Calculated properties

[HSE06] orthorhombic NiTiSi₂ in Cmcm, No. 63: atomic volume = 13.4 Å^3/atom
[SCAN] orthorhombic MoTa₂O₈ in Cmm2, No. 35, under +2.25% shear between [010] and [001] (remark: doubtful: the cells may differ in a second way, such as a distortion that only some of them made, so their differences needn't come from the stated change): computed E_g^dir = 1.922 eV
[evGW0@PBEsol] Tl5Br4I in C2/m, -1.5% biaxial strain in the (001) plane: computed E_g^dir = 3.163 eV
[TM] rhombohedral ZnCo₄Zr₂Y in R3̄m, No. 166: computed E_g = 0.00 eV
[PBEsol] hexagonal Fe₃W₂As in P6₃/mmc, No. 194, ferromagnetic alignment: lattice parameter a = 4.760 Å, c = 7.525 Å, ρ_calc = 13.72 g/cm³, average distance from each atom to its closest neighbor = 2.447 Å
[GW (G0W0@PBE)] ZrSiS4 in I41/amd, at 1 GPa: computed E_g^dir = 2.770 eV
[HSE06] orthorhombic WUB₄ in Cmmm, No. 65, (001) in-plane biaxial strain of +3%: computed E_g = 0.00 eV
[OFR2] MgYAu2 in Amm2: electronic density of states near the Fermi level (within about 0.2 eV) = 0.532 states/eV per atom, Fermi velocity averaged over the Fermi surface = 4.756 10⁵ m/s, energy relative to the P63/mmc phase = 93.94 meV/atom
[r²SCAN] monoclinic Sn₈Rh₄LaCa₃ in Cm, No. 8, at 1 GPa: largest La–ligand distance in the first coordination shell = 3.551 Å, ΔV/V_0 = -1.325 %
[HSE06] tetragonal Pd₂PuSi₂ in I4/mmm, No. 139: computed E_g = 0.00 eV
[GFN1-xTB (tight binding)] rhombohedral Al₆PAs₅ in R3, No. 146: atomic volume = 21.6 Å^3/atom
[PBEsol] austenitic GaNi₂Fe, tetrahedral magnetic structure: magnetic moment per atom = 0.00 μB per atom [experiment: GaNi2Fe (orthorhombic martensite): saturation moment per atom 0.792 μB (5 K)]
[rev-vdW-DF2] tetragonal MgO₁₀ in P4/mmm, No. 123: electronic density of states near the Fermi level (within about 0.4 eV) = 0.803 states/eV per atom
[LC-ωPBE] Cs2Ag2ZrSe4 in C222, C222 order with 100% unlike pairs: computed E_g = 7.18 eV
[optB88-vdW] orthorhombic Au₃Pd₃V₂ in Fmmm, No. 69: computed E_g = 0.00 eV
[PBE0] triclinic Ga₂CaSSe₃ in P1, No. 1: computed E_g^dir = 4.160 eV